Task: estimate the transition-state theory on rev-vdW-DF2//r²SCAN+rVV10 result for tetrakis(dimethylamido)molybdenum adsorbed on a full inhibitor layer of bis(dimethylamino)dimethylsilane (bound by SiMe2(NMe2)2 + H* → SiC4H12N* + C2H7N; 2.1 per nm²), less one molecule per cell, on amorphous SiO₂ film surface with an areal OH density of 4.1/nm² (1.45 nm² cell, gas at 10 Pa) (remark: not checked against measurements; one patch of a glass that a learned potential made; the reference layer relaxed to a lower form; the slab has a lower form; with estimated vibrations).
Answer: log₁₀ of the equilibrium fractional surface coverage of the undissociated molecule at 250 °C, reactions excluded -9.3

Task: estimate the r²SCAN+rVV10 result for the reaction Cl* + RuO4 → RuO4Cl* (bound by one of its O in the place of that Cl) on Cl-terminated monoclinic HfO₂(1̄11) (2.3 terminal and 6.9 bridging Cl nm⁻²) (1.31 nm² cell) (remark: this method missed its lab check on barriers; includes the strain of a crowded layer).
Answer: activation barrier from the adsorbed state 1.14 eV and transition-state energy relative to the separated reactants 0.76 eV

Q: What does transition-state theory on r²SCAN+rVV10 give for the reaction [C2H6N]* + Ru(EtCp)(NC4H4) → EtCp* + [C2H6N]Ru(NC4H4) (Ru(EtCp)(NC4H4) = (ethylcyclopentadienyl)(pyrrolyl)ruthenium) at a full inhibitor layer of bis(dimethylamino)dimethylsilane (bound by SiMe2(NMe2)2 → SiC4H12N* + C2H6N*; 1.1 per nm²) on TiN (100), bare (1.78 nm² cell, gas at 10 Pa) (remark: not checked against measurements; from a constrained structure, not a true saddle; its electronic state is in doubt; with estimated vibrations)?
A: The log10 of the pre-exponential factor for the reaction from the adsorbed state in s⁻¹ at 250 °C is 13.1 and the log10 of the surface reaction rate constant relative to the adsorbed state, k in s⁻¹, T = 250 °C is -22.5.

Q: What does rev-vdW-DF2//r²SCAN+rVV10 give for the reaction MoO2Cl2 → MoOCl2* + O* at a full inhibitor layer of (dimethylamino)dimethyl(octyl)silane (bound by SiMe2(nOct)(NMe2) → SiC12H28N* + ½ H2; 2.6 per nm²) on clean (110) facet of Mo (1.54 nm² cell) (remark: not checked against measurements; the top may be a constrained point on the way into the layer)?
A: The transition-state energy relative to the separated reactants is -0.32 eV and the change in transition-state energy due to the inhibitor (inhibited − uninhibited, most favorable site on each) is 4.32 eV.

Q: What does transition-state theory on r²SCAN+rVV10 give for the reaction O-H* + MoCl5 → O-MoCl4* + HCl at a full inhibitor layer of phenylphosphonic acid (bound by PhPO3H2 + OH* → PC6H6O3* + H2O; 3.6 per nm²) on amorphous Al₂O₃ film surface with an areal OH density of 7.2/nm² (1.11 nm² cell, gas at 10 Pa) (remark: not checked against measurements; a higher saddle may lie on the way; one patch of a glass that a learned potential made; the slab has a lower form; with estimated vibrations)?
A: The log10 of the pre-exponential factor for the reaction from the adsorbed state in s⁻¹ at 400 °C is 10.3 and the log10 of the surface reaction rate constant relative to the adsorbed state, k in s⁻¹, T = 400 °C is -17.0.

Q: What does r²SCAN+rVV10 give for H2 adsorbed on Cu2O(100) with 5.6 bridging OH per nm² (a model of copper's native oxide), carrying the product of O-H* + MoO2(acac)2 → O-MoO2(acac)* + Hacac (1.43 nm² cell) (remark: the precursor's own reaction is doubtful)?
A: The d_min(H_molecule–Cu_surface) is 2.83 Å and the Bader charge of the adsorbate is -0.01 e.

Q: What does transition-state theory on r²SCAN+rVV10 give for MoCl5 adsorbed on a full inhibitor layer of pyridine (bound by pyridine → C5H4N* + ½ H2; 5.2 per nm²) on bare cubic TaN(100), distorted (1.54 nm² cell) (remark: not checked against measurements; each molecule is taken to wait as the bound ion; the adsorbed precursor is ionized, so this holds only at about one per cell; the ideal slab's distortion is peculiar to this cell; the reference layer relaxed to a lower form; with estimated vibrations)?
A: The Arrhenius activation energy for molecular desorption (400 °C) is 2.43 eV, the log10 A (s⁻¹), molecular desorption, 400 °C is 16.8, the log10 of the molecular desorption rate constant in s⁻¹ at 250 °C is -6.6, the log10 of the molecular desorption rate constant in s⁻¹ at 400 °C is -1.3 and the log10 of the molecular desorption rate constant in s⁻¹ at 550 °C is 2.0.

Q: What does rev-vdW-DF2//r²SCAN+rVV10 give for the reaction CoCp2 → C10H9Co* + H* (by C-H scission; CoCp2 = bis(cyclopentadienyl)cobalt) at a full inhibitor layer of acetic acid (bound by AcOH → C2H3O2* + ½ H2; 6.8 per nm²), less one molecule per cell, on clean (0001) facet of Co (1.47 nm² cell) (remark: not checked against measurements; the inhibitors move aside, over an unknown barrier)?
A: The transition-state energy relative to the separated reactants is 0.41 eV, the change in transition-state energy due to the inhibitor (inhibited − uninhibited, most favorable site on each) is 1.46 eV and the ΔE, separated reactants → adsorbed products is 0.09 eV.

Task: estimate the rev-vdW-DF2//r²SCAN+rVV10 result for the reaction Ru(tmm)(CO)3 → Ru(tmm)(CO)2* + CO* (Ru(tmm)(CO)3 = tricarbonyl(trimethylenemethane)ruthenium) at a full inhibitor layer of benzenethiol (bound by PhSH → C6H5S* + ½ H2; 1.9 per nm²) on clean (0001) facet of Ru (1.57 nm² cell) (remark: not checked against measurements; the inhibitors move aside, over an unknown barrier).
Answer: ΔE, separated reactants → adsorbed products -0.47 eV

Task: estimate the optB88-vdW//r²SCAN+rVV10 result for the reaction Ru(PhEt)(Et-chd) → C16H21Ru* + H* (by C-H scission, with further changes of bonds; Ru(PhEt)(Et-chd) = (1-ethyl-1,4-cyclohexadiene)(ethylbenzene)ruthenium) on bare TiSi₂ (C54) (001) (1.57 nm² cell) (remark: r2SCAN+rVV10 missed its lab check on barriers; a lower path may exist; crowded by its periodic images; other bonds change too; the adsorbed molecule has a nearly broken bond; the slab has a lower form).
Answer: activation barrier from the adsorbed state 0.80 eV

Task: estimate the transition-state theory on rev-vdW-DF2//r²SCAN+rVV10 result for the reaction Hf(NMe2)4 → C8H23HfN4* + H* (by C-H scission; Hf(NMe2)4 = tetrakis(dimethylamido)hafnium) at a full inhibitor layer of phenylphosphonic acid (bound by PhPO3H2 → PC6H6O3* + ½ H2; 2.0 per nm²) on bare W(110) (1.48 nm² cell, gas at 10 Pa) (remark: not checked against measurements; an unconfirmed saddle; assumes that the H is carried off; other bonds change too; the true top may be higher; with estimated vibrations).
Answer: log10(r_net / s⁻¹) per site at 150 °C, competing reactions neglected 3.3, log10(r_net / s⁻¹) per site at 250 °C, competing reactions neglected 1.4 and log10(r_net / s⁻¹) per site at 350 °C, competing reactions neglected 0.2

Task: estimate the rev-vdW-DF2//r²SCAN+rVV10 result for dicarbonyl(cyclopentadienyl)(ethyl)ruthenium adsorbed on native cobalt oxide, modelled as wurtzite CoO(0001) with 5.7 bridging OH/nm² (1.40 nm² cell) (remark: not checked against measurements; this method nearly closes the oxide's gap).
Answer: molecular adsorption energy (negative if bound) -0.53 eV

Task: estimate the r²SCAN+rVV10 result for the reaction Ru(EtCp)2 → Ru(EtCp)* + EtCp* (Ru(EtCp)2 = bis(ethylcyclopentadienyl)ruthenium) at a full inhibitor layer of 1,2,4-triazole (bound by triazole → C2H2N3* + ½ H2; 5.4 per nm²) on clean (111) facet of Cu (1.48 nm² cell) (remark: not checked against measurements; a lower path may exist; from a constrained structure, not a true saddle; the inhibitors move aside, over an unknown barrier).
Answer: transition-state energy relative to the separated reactants 4.95 eV and activation barrier from the adsorbed state 5.71 eV

Q: What does transition-state theory on HSE06-D3(BJ)//r²SCAN+rVV10 give for the reaction MoCl4* + H2 → MoHCl3* + HCl on amorphous WO₃ with 4.1 OH per nm² (a model of tungsten's native oxide) on which MoCl₅ has reacted with a surface O-H* to give O-MoCl₄* and HCl (1.46 nm² cell, gas at 10 Pa) (remark: not checked against measurements; one patch of a glass that a learned potential made; the precursor's own reaction is doubtful)?
A: The Arrhenius activation energy of the surface reaction starting from the adsorbed state at 250 °C is 0.94 eV, the log10 of the surface reaction rate constant relative to the adsorbed state, k in s⁻¹, T = 250 °C is 0.4, the log10(k_−1/s⁻¹) for the reverse step at 250 °C is 11.0 and the log10 of the reaction probability at 250 °C is -11.4.

Q: What does rev-vdW-DF2//r²SCAN+rVV10 give for the reaction Ru(EtCp)2 → Ru(EtCp)* + EtCp* (Ru(EtCp)2 = bis(ethylcyclopentadienyl)ruthenium) on clean (111) facet of Ir (1.02 nm² cell) (remark: r2SCAN+rVV10 missed its lab check on barriers; a higher saddle may lie on the way; crowded by its periodic images)?
A: The transition-state energy relative to the separated reactants is -1.91 eV.

Task: estimate the transition-state theory on optB88-vdW//r²SCAN+rVV10 result for HfCl4 adsorbed on Si(100)-2×1 fully covered by H–Si–Si–NH₂ dimers with the same orientation along the row (1.18 nm² cell) (remark: not checked against measurements).
Answer: Arrhenius activation energy for molecular desorption (250 °C) 1.62 eV, log10 of the molecular desorption rate constant in s⁻¹ at 150 °C -1.0, log10 of the molecular desorption rate constant in s⁻¹ at 250 °C 2.7, log10 of the molecular desorption rate constant in s⁻¹ at 350 °C 5.2 and log10 of the molecular desorption rate constant in s⁻¹ at 450 °C 7.0

Q: What does transition-state theory on r²SCAN+rVV10 give for the reaction Mo(NMe2)2(NMe2·H)* + H2 → MoH(NMe2)(NMe2·H)* + HNMe2 on amorphous Ta2O5 with 4.7 OH per nm², carrying the product of O-H* + Mo(NMe2)4 → O-Mo(NMe2)3* + HNMe2 (with further changes of bonds) (1.27 nm² cell, gas at 10 Pa) (remark: not checked against measurements; one patch of a glass that a learned potential made; the precursor's own reaction is doubtful; the slab has a lower form)?
A: The Arrhenius activation energy of the surface reaction starting from the adsorbed state at 250 °C is 0.97 eV, the log10 of the pre-exponential factor for the reaction from the adsorbed state in s⁻¹ at 250 °C is 11.1, the log10 of the surface reaction rate constant relative to the adsorbed state, k in s⁻¹, T = 250 °C is 1.8, the log10(k_−1/s⁻¹) for the reverse step at 250 °C is 5.9, the activation energy from the local Arrhenius slope for gaseous product desorption at 250 °C is 0.66 eV and the log10 A (s⁻¹) for desorption of the gaseous product at 250 °C is 17.4.

Task: estimate the r²SCAN+rVV10 result for tricarbonyl(trimethylenemethane)ruthenium adsorbed on a full inhibitor layer of aniline (bound by aniline + OH* → C6H6N* + H2O; 3.3 per nm²) on hydroxylated h-La₂O₃(0001) with 10.0 OH nm⁻² (1.20 nm² cell) (remark: the slab has a lower form; the surface has many forms, and lower ones may exist).
Answer: d_min(O_molecule–H_surface) 2.18 Å, height of the precursor's Ru relative to the undisturbed layer's topmost non-H atom 1.4 Å and Bader charge of the adsorbate -0.03 e

Task: estimate the HSE06-D3(BJ)//r²SCAN+rVV10 result for H2 adsorbed on a full inhibitor layer of acetic acid (bound by AcOH + OH* → C2H3O2* + H2O; 4.1 per nm²) on amorphous MoO3 with 4.1 OH per nm² (a model of molybdenum's native oxide) (1.46 nm² cell) (remark: r2SCAN+rVV10 missed its lab check on layers' densities and losses; one patch of a glass that a learned potential made; the reference surface relaxed to a lower form).
Answer: molecular adsorption energy (negative if bound) -0.08 eV